Computed values

## amorphous Ga-Zn oxide (Ga:Zn = 1:2), O atom (neighbours Ga at 1.85 Å (which has 4 O), Ga at 1.91 Å (3 O), Zn at 1.94 Å (4 O); 3.21 Å from the defect) at an O vacancy (charge 0; the missing O was bonded to 3 Ga; nearest metals Ga at 1.4 Å, Ga at 1.7 Å, Ga at 2.4 Å, Zn at 3.4 Å and Zn at 3.7 Å)
r²SCAN ΔSCF results
remark: not checked against measurements; a learned potential made the glass; includes a lasting rearrangement of the glass
core-level O 1s binding-energy shift (relative to its element's mean in the defect-free film): 0.03 eV

## a Si dangling bond (backed by two O and one Si) with added SH near the interface of SiO2 on Si0.75Ge0.25(110) strained to Si, 1.4 Å into the amorphous SiO2 from interface 1
HSE06 results
remark: one site in one model; the site was built around H, so may be tight; a lower structure may be missing; its depth differs with its charge; not checked against measurements
passivation reaction energy (negative if exothermic) exchanging atoms with orthorhombic S8 and H2 molecules (Fermi level at mid-gap of Si0.75Ge0.25): -1.62 eV
passivation reaction energy (negative if exothermic) from H2S, releasing 1/2 H2 (Fermi level at mid-gap of Si0.75Ge0.25): -1.20 eV